Calculated properties

| crystal | symmetry | system | theory | result |
|---|---|---|---|---|
| monoclinic Ca₄Ni₄Al | C2/m | biaxially strained by -0.75% in the (010) plane | DFT-r2SCAN | longest distance from Ni to its first shell of neighbours 2.594 Å; strain normal to the (010) plane 0.494 % |
| orthorhombic ZnNi₅ | Cmmm | - | DFT-PBEsol | longest distance from Ni to its first shell of neighbours 2.496 Å |
| La2Ni3 | Cmce | +1% uniaxial strain along [001] | DFT-r2SCAN | longest distance from Ni to its first shell of neighbours 2.506 Å; mean transverse strain -0.427 % |
| orthorhombic Ni₅In₃ | Cmmm | biaxially strained by -1.6% in the (010) plane | DFT-r2SCAN | longest distance from Ni to its first shell of neighbours 2.829 Å; strain normal to the (010) plane 1.790 % |